Simulation summary

NiRu2Pt8 (space group C2/m) by r²SCAN → formation energy -0.02 eV per atom
barium gadolinium gallium sulfide (Ba2GdGaS5) (space group P-1) by r2SCAN+rVV10 → formation energy -2.07 eV per atom
Cu-Au-Zn compound CuAu4Zn3 (space group I4/mmm) by r²SCAN → formation energy -0.19 eV per atom
HfTi3C2 (space group P-3m1) by r²SCAN → formation energy -0.69 eV per atom
sodium rhodium plutonium sulfide (Na3Rh3PuS8) (space group R-3m) by r²SCAN → formation energy -1.08 eV per atom
CaMg3In2 (space group C2/m) by r²SCAN → formation energy -0.26 eV per atom
Ca-Ag-Ga compound CaAgGa (space group Pnma) by r²SCAN → formation energy -0.43 eV per atom
Sr2Pd2Sn (space group C2/c) by r²SCAN → formation energy -0.76 eV per atom
Sc3Cu4Ga2 (space group C2/m) by r²SCAN → formation energy -0.42 eV per atom
SrCa2IrO6 (space group P21/c) by r²SCAN → formation energy -2.29 eV per atom
W-Co-Ni compound W2CoNi6 (space group C2/m) by r²SCAN → formation energy 0.04 eV per atom
K4AuOCl (space group Cmcm) by r2SCAN+rVV10 → formation energy -1.20 eV per atom